DFT results

transition-state theory on r2SCAN+rVV10 gives the reaction O-SiPh(OMe)2* + H2O → O-Si(OH)(OMe)2* + C6H6 (co-reactant's ligand exchange; following O-H* + SiPh(OMe)3 → O-SiPh(OMe)2* + MeOH; the grafted Si is bonded to one O of the surface) on hydroxylated (101) surface of α-cristobalite SiO2, 4.9 OH nm⁻², all single silanols (1.63 nm² cell) (remark: this method missed its lab check on barriers) a log10 of the rate constant of crossing the barrier in s⁻¹ (from the adsorbed state, 300 °C) of -4.4 and a log10 of the rate constant of crossing the barrier in s⁻¹ (from the adsorbed state, 400 °C) of -1.9.
transition-state theory on HSE06-D3(BJ)//r2SCAN+rVV10 gives the reaction SiH3(g) + H* → SiH4(g) (abstraction by a radical) at a surface Si atom at a step's edge on H-passivated Si(001)-(2×1) with nonrebonded SB step edges (4.73 nm² cell) (remark: r2SCAN+rVV10 missed its lab check on barriers; a barrierless path may exist; the surface has already gained unpaired spins) a log10 of the rate constant of crossing the barrier in s⁻¹ (from the adsorbed state, 400 °C) of 12.1.
transition-state theory on r2SCAN+rVV10 gives the reaction Si2H6(g) → Si2H5* + H* (dissociative adsorption) at the two atoms of one dimer (bare Ge and bare Ge) on clean Si(001)-2×1, with its top two layers of Ge (2.36 nm² cell) (remark: this method missed its lab check on barriers) a log10 of the rate constant of crossing the barrier in s⁻¹ (from the adsorbed state, 800 °C) of 9.5 and a log10 of the rate constant of crossing the barrier in s⁻¹ (from the adsorbed state, 1000 °C) of 9.9.